With r2SCAN with half a core hole, we obtain for a hydroxyl's O at interstitial H (charge +1) in amorphous In-Ga-Zn oxide (In:Ga:Zn = 2:3:1) (remark: such values missed their lab check; a learned potential made the glass; some sites aren't minima in HSE06; some sites include a lasting rearrangement of the glass) an O K-edge absorption centroid shift relative to the same atom without the defect, averaged over 34 sites of 1.36 eV, a shift in the center of gravity of the O K-edge absorption spectrum relative to the same atom in the defect-free structure, lowest value among 34 sites of 0.89 eV, a shift of the intensity-weighted mean energy of the oxygen K-edge absorption from the same atom's defect-free value, maximum over 34 sites of 2.03 eV, a spread (1 s.d.) of the shift in the centre of gravity of the O K-edge absorption among 34 sites of 0.29 eV, a mean O K-edge center-of-mass shift with respect to the defect-free structure at the same site, 4 sites bonded to 2 Ga of 1.25 eV and an O K-edge absorption centroid shift relative to the same atom without the defect, averaged over the 3 sites coordinated by 2 In and 1 Zn of 1.54 eV.
Calculations on a hydroxyl's O at interstitial H (charge +1) in a-In-Ga-O (cation ratio In:Ga = 1:5) with r2SCAN with a full core hole (remark: such values missed their lab check; a learned potential made the glass; some sites include a lasting rearrangement of the glass) yield an O K-edge absorption centroid shift relative to the same atom without the defect, averaged over 32 sites of 0.93 eV, a shift in the center of gravity of the O K-edge absorption spectrum relative to the same atom in the defect-free structure, lowest value among 32 sites of 0.53 eV, a shift of the intensity-weighted mean energy of the oxygen K-edge absorption from the same atom's defect-free value, maximum over 32 sites of 1.45 eV, a spread (1 s.d.) of the shift in the centre of gravity of the O K-edge absorption among 32 sites of 0.23 eV, a mean O K-edge center-of-mass shift with respect to the defect-free structure at the same site, 14 sites bonded to 2 Ga of 0.98 eV and an O K-edge absorption centroid shift relative to the same atom without the defect, averaged over the 5 sites coordinated by 2 In and 1 Ga of 0.86 eV.
With r2SCAN with a full core hole, we obtain for the O atom (of those within 4 Å) whose 1s level changes most at an O vacancy (charge +2) in a-In-Ga-O (cation ratio In:Ga = 1:2) (remark: such values missed their lab check; a learned potential made the glass; some sites include a lasting rearrangement of the glass) an O K-edge absorption centroid shift relative to the same atom without the defect, averaged over the 6 sites coordinated by 2 In and 2 Ga of -0.23 eV and an O K-edge absorption centroid shift relative to the same atom without the defect, averaged over the 16 sites coordinated by 1 In and 2 Ga of -0.13 eV.
Calculations on a hydroxyl's O at interstitial H (charge +1) in amorphous oxide with a metal composition of In:Ga:Zn = 2:1:1 with r2SCAN with half a core hole (remark: such values missed their lab check; a learned potential made the glass; some sites aren't minima in HSE06; some sites include a lasting rearrangement of the glass) yield an O K-edge absorption centroid shift relative to the same atom without the defect, averaged over 33 sites of 1.42 eV, a shift in the center of gravity of the O K-edge absorption spectrum relative to the same atom in the defect-free structure, lowest value among 33 sites of 0.98 eV, a shift of the intensity-weighted mean energy of the oxygen K-edge absorption from the same atom's defect-free value, maximum over 33 sites of 1.77 eV, a spread (1 s.d.) of the shift in the centre of gravity of the O K-edge absorption among 33 sites of 0.20 eV, an O K-edge absorption centroid shift relative to the same atom without the defect, averaged over the 7 sites coordinated by 2 In and 1 Zn of 1.50 eV and a mean O K-edge center-of-mass shift with respect to the defect-free structure at the same site, 8 sites bonded to 3 In of 1.39 eV.